Computed values

## Al3Sc in Pm-3m, Cl trapped at a vacancy of Sc
DFT (r2SCAN) results
remark: not checked against measurements
log10 of the vacancies per host atom needed to trap half of the Cl (100 °C): -33.9
log10 of the vacancies per host atom needed to trap half of the Cl (400 °C): -18.6
log10 of the vacancies per host atom needed to trap half of the Cl (800 °C): -11.5

## Ni3Al intermetallic in Pm-3m, Cl at a vacancy trap on the Al sublattice
RPBE on rescaled r²SCAN geometries results
remark: not checked against measurements; run without spin, though r2SCAN would give the crystal moments; the small cell strains the interstitial, raising its energy
log10 of the vacancies per host atom needed to trap half of the Cl (100 °C): -48.1
log10 of the vacancies per host atom needed to trap half of the Cl (400 °C): -27.3
log10 of the vacancies per host atom needed to trap half of the Cl (800 °C): -17.6

## Pt in Fm-3m, Cl trapped at a vacancy
r²SCAN+rVV10 on rescaled r²SCAN geometries results
remark: not checked against measurements; run without spin, though r2SCAN would give the crystal moments; the small cell strains the interstitial, raising its energy
log10 of the vacancies per host atom needed to trap half of the Cl (100 °C): -48.7
log10 of the vacancies per host atom needed to trap half of the Cl (400 °C): -27.7
log10 of the vacancies per host atom needed to trap half of the Cl (800 °C): -17.9

## zirconium nitride ZrN in Fm-3m, Cl at a vacancy trap on the Zr sublattice
r²SCAN+rVV10 on rescaled r²SCAN geometries results
remark: not checked against measurements; the small cell strains the interstitial, raising its energy
log10 of the vacancies per host atom needed to trap half of the Cl (100 °C): -49.0
log10 of the vacancies per host atom needed to trap half of the Cl (400 °C): -27.4
log10 of the vacancies per host atom needed to trap half of the Cl (800 °C): -17.3